With PBE, we obtain for Ta3Al5 (Pmmm) (under +1.2% of biaxial strain in the (010) plane) a DOS within ~0.4 eV of E_F of 0.486 states/eV per atom. Calculations on a (010)-oriented surface of GeO4Ti (Cmmm, no. 65) (thickness t = 13.0 Å) with BLYP yield a calculated energy band gap of 1.31 eV. With r2SCAN, we obtain for a (001) film of SrTe (about 13 Å thick, with Ba for the outermost Sr) an average nearest-neighbor distance of 3.352 Å, an out-of-plane distance between the outermost atoms of 10.28 Å and a distance from a substituted site to the nearest host atom in the film of 3.352 Å. Calculations on a two-dimensional structure of MoReS4 (C2/m, no. 12) (1 monolayer) with PBE+D3(BJ) yield an average nearest-neighbor distance of 2.391 Å, an out-of-plane distance between the outermost atoms of 3.306 Å, a lattice parameter along the a axis of 3.100 Å and a unit-cell parameter b of 5.489 Å. With PBE, we obtain for a (100)-oriented surface of ordered W0.5Mo0.5Si2 (C2/m, no. 12) (thickness t = 15.7 Å) a WF of 4.46 eV. With LDA, we obtain for ordered CaAs2.5P0.5 (Cm, no. 8) (remark: doubtful: it includes the strain energy of another functional's geometry) a ΔE_mix vs. C2/m CaAs3 and C2/m CaP3 of 7.536 meV per atom. Calculations on FePd (P6_3/mmc, no. 194) with PBEsol yield a volume of 13.3 Å^3/atom. With r2SCAN+D3(BJ)-ATM, we obtain for Hg substituting for Sc (6-fold site) in ScGaO3 (Cm) (1 in 6) a net spin magnetisation per cell of 1 μB and a largest atomic spin magnetic moment of 0.192 μB.